wurtzite GaN (P63mc), Mg on Ga's site, charge -1, C3v symmetry, local vibrational mode: the 2nd highest of 2, in a phonon gap | r²SCAN | polar angle θ of the displacement relative to c (defect Mg): 2 degrees